Computed values

PBEsol run on diamond (carbon), interstitial beryllium atom, lowest-energy state along the hop path (remark: the same calculation in r2SCAN missed its lab check) finished: relaxation volume of the defect with charge +2, electron chemical potential at the VBM = 6.3 Å³, ΔV_rel (q = +2, EF = EC) = 7.9 Å³
r2SCAN run on tungsten, titanium-vacancy complex (Ti_W–V_W), lowest-energy state along the hop path (remark: a rival form or path lies close; the same calculation in PBEsol missed its lab check) finished: defect relaxation volume = -5.9 Å³
RPBE run on hcp titanium, scandium substitutional (remark: the same calculation in PBEsol missed its lab check) finished: defect relaxation volume = 5.8 Å³, dE_f/dε for biaxial strain in the (001) plane, tension positive = -59 meV/%, strain derivative of the defect formation energy under uniaxial tension along [100] = -18 meV/%
r2SCAN run on nickel monoaluminide (No. 221), substitutional antimony impurity at the nickel site finished: Ω_rel (supercell size: 216 sites) = 16.4 Å³, nearest defect atom–Al distance = 2.69 angstrom, QTAIM charge of the Sb defect atom = -1.48 e
DD-r2SCAN run on monoclinic hafnium oxide (No. 14), tungsten–vacancy defect pair (W_Hf–V_O), ground-state configuration in each charge state (remark: not checked against measurements) finished: relaxation volume of the defect with charge +1, electron chemical potential at the VBM = -5.4 Å³, ΔV_rel (q = +1, EF = EC) = -4.1 Å³
r2SCAN run on Pd2Al3 (P-3m1), Al vacancy, site of multiplicity 1 and symmetry -3m. finished: Ω_rel (supercell size: 135 sites) = -5.4 Å³
DD-r2SCAN run on diamond cubic Si (Fd-3m), Al on Si's site next to interstitial H, in its lowest form at each charge finished: relaxation volume in charge state 0 = 12.1 Å³, biaxial strain coefficient of the defect formation energy ((001) plane, tensile positive), lowest value over all orientations, charge state 0 = -99 meV/%, biaxial strain coefficient of the defect formation energy ((001) plane, tensile positive), highest value over all orientations, charge state 0 = -86 meV/%, strain derivative of the defect formation energy for uniaxial stress along [110] (tensile strain positive), charge state 0, minimum over defect orientations = -53 meV/%, dE_f/dε for uniaxial stress ∥ [110] (ε > 0 in tension, q = 0, max. over orientations) = -37 meV/%
r2SCAN run on rutile germanium dioxide, interstitial fluorine atom, lowest-energy state along the hop path (remark: a rival form or path lies close; not checked against measurements) finished: relaxation volume of the defect with charge -1, electron chemical potential at the VBM = 7.6 Å³, ΔV_rel (q = -1, EF = EC) = -0.7 Å³
HSE06 run on cubic boron arsenide, vacancy–hydrogen defect pair (V_B–H_i), ground-state configuration in each charge state (remark: not checked against measurements) finished: relaxation volume in charge state 0 = 3.4 Å³, strain derivative of the formation energy in charge state 0 under tensile biaxial strain in the (001) plane = -47 meV/%, strain derivative of the defect formation energy for uniaxial stress along [110] (tensile strain positive), charge state 0, minimum over defect orientations = -51 meV/%, dE_f/dε for uniaxial stress ∥ [110] (ε > 0 in tension, q = 0, max. over orientations) = 5 meV/%
r2SCAN run on cubic indium oxide, interstitial germanium atom, lowest-energy state along the hop path (remark: a rival form or path lies close; not checked against measurements) finished: relaxation volume of the defect with charge +2, electron chemical potential at the VBM = 16.9 Å³, ΔV_rel (q = +2, EF = EC) = 27.7 Å³
RPBE run on Co (Fm-3m), N trapped at a vacancy, ferromagnetic, N next to 5 Co (remark: rough, from a coarse k-mesh) finished: defect relaxation volume = 0.9 Å³
r2SCAN run on IGZO (No. 10), oxygen–oxygen defect pair (O_i–O_i), no cation disorder, lowest-energy defect geometry at each charge (remark: the pair may not be bound; not checked against measurements) finished: relaxation volume in charge state 0 = 18.7 Å³, strain derivative of the formation energy in charge state 0 under tensile biaxial strain in the (001) plane = -288 meV/%, strain derivative of the defect formation energy under uniaxial tension along [100], charge state 0 = -56 meV/%
HSE06 run on 4H-SiC (P63mc), In on Si's site, in its lowest form at each charge (remark: not checked against measurements) finished: relaxation volume of the defect with charge -1, electron chemical potential at the VBM = 10.6 Å³, ΔV_rel (q = -1, EF = EC) = 10.2 Å³, linear strain dependence of the formation energy under in-plane biaxial tension on (001), defect charge -1, Fermi level pinned at the valence band edge = -246 meV/%, formation energy change per unit tensile strain under [100] uniaxial stress, q = -1, EF at the valence band maximum = -97 meV/%
PBEsol run on HfZrO4 (Pc), interstitial H, an ordered alloy, in the lowest form on its migration path (remark: a rival form or path lies close; not checked against measurements) finished: relaxation volume of the defect with charge -1, electron chemical potential at the VBM = 3.2 Å³, ΔV_rel (q = -1, EF = EC) = 1.0 Å³
r2SCAN run on sinoite (disilicon dinitride oxide), substitutional zinc impurity at the silicon site, ground-state configuration in each charge state (remark: not checked against measurements) finished: relaxation volume of the defect with charge -2, electron chemical potential at the VBM = 15.4 Å³, ΔV_rel (q = -2, EF = EC) = -5.9 Å³, linear strain dependence of the formation energy under in-plane biaxial tension on (001), defect charge -2, Fermi level pinned at the valence band edge = -228 meV/%, formation energy change per unit tensile strain under [100] uniaxial stress, q = -2, EF at the valence band maximum = -121 meV/%
HSE06 run on β-gallium oxide, substitutional gold impurity at the gallium site, ground-state configuration in each charge state (remark: not checked against measurements) finished: relaxation volume in charge state 0 = 8.5 Å³, strain derivative of the formation energy in charge state 0 under tensile biaxial strain in the (001) plane = -147 meV/%, strain derivative of the defect formation energy under uniaxial tension along [100], charge state 0 = 16 meV/%
RPBE run on rock salt zirconium nitride (No. 225), nitrogen vacancy (remark: not checked against measurements) finished: defect relaxation volume = 0.3 Å³, dE_f/dε for biaxial strain in the (001) plane, tension positive = -8 meV/%, strain derivative of the defect formation energy under uniaxial tension along [100] = -3 meV/%
r2SCAN run on CuAl2 (I4/mcm), interstitial Cl finished: Ω_rel (supercell size: 192 sites) = 29.3 Å³, nearest defect atom–Al distance = 2.36 angstrom
RPBE run on MnP-type NiSi (Pnma), Si on Ni's site (remark: not checked against measurements) finished: defect relaxation volume = 5.8 Å³, dE_f/dε for biaxial strain in the (001) plane, tension positive = -98 meV/%, strain derivative of the defect formation energy under uniaxial tension along [100] = 32 meV/%
RPBE run on aluminum, titanium substitutional (remark: the same calculation in PBEsol missed its lab check) finished: defect relaxation volume = -0.6 Å³, dE_f/dε for biaxial strain in the (111) plane, tension positive = 3 meV/%, strain derivative of the defect formation energy under uniaxial tension along [100] = 1 meV/%
r2SCAN run on rhodium, interstitial hydrogen atom, lowest-energy state along the hop path (remark: the same calculation in PBEsol missed its lab check) finished: defect relaxation volume = 2.5 Å³
DD-r2SCAN run on beta-silicon nitride, substitutional palladium impurity at the silicon site, ground-state configuration in each charge state (remark: the spin is unsure; not checked against measurements) finished: relaxation volume of the defect with charge -1, electron chemical potential at the VBM = 11.7 Å³, ΔV_rel (q = -1, EF = EC) = 9.4 Å³
r2SCAN run on titanium monosilicide (No. 62), bound B–vacancy pair, with the vacancy on the Si site,, B adjacent to 2 Si and 7 Ti (remark: rough, from a coarse k-mesh) finished: defect relaxation volume = -8.2 Å³
HSE06 run on magnesium oxide, fluorine–sodium defect pair (F_O–Na_Mg), ground-state configuration in each charge state (remark: not checked against measurements) finished: relaxation volume in charge state 0 = 5.6 Å³, biaxial strain coefficient of the defect formation energy ((001) plane, tensile positive), lowest value over all orientations, charge state 0 = -106 meV/%, biaxial strain coefficient of the defect formation energy ((001) plane, tensile positive), highest value over all orientations, charge state 0 = -67 meV/%, strain derivative of the defect formation energy for uniaxial stress along [110] (tensile strain positive), charge state 0, minimum over defect orientations = -51 meV/%, dE_f/dε for uniaxial stress ∥ [110] (ε > 0 in tension, q = 0, max. over orientations) = -32 meV/%